First-principles data

## Zr$_{2}$Cu$_{4}$Si$_{3}$Ge (space group Amm2)
r²SCAN+SOC results
formation energy per atom: -0.46 eV/atom

## La-Au-Ga compound LaAuGa (space group Imm2)
HSE06 results
remark: doubtful: it includes the strain energy of another functional's geometry
formation energy per atom: -0.89 eV/atom

## W$_{3}$MoGeSi$_{7}$ (space group P4mm)
PBEsol results
formation energy per atom: -0.44 eV/atom

## magnesium sesquicarbide (Mg$_{2}$C$_{3}$) (space group C2/m)
r²SCAN results
formation energy per atom: 0.03 eV/atom
measured: Mg2C3 (Pnnm): formation enthalpy 80 kJ/mol, or 0.166 eV/atom (298 K)

## CaZrGeO$_{5}$ (space group P$\bar{1}$)
r²SCAN results
formation energy per atom: -2.98 eV/atom

## Pb4SSeTe2 (space group R-3m)
r²SCAN results
formation energy per atom: -0.58 eV/atom

## Mg-Y-Zn compound Mg$_{3}$YZn$_{4}$ (space group P4/mmm)
PBEsol results
formation energy per atom: -0.18 eV/atom

## NiPSe (space group P3m1)
MS2 results
remark: doubtful: it includes the strain energy of another functional's geometry
formation energy per atom: -0.13 eV/atom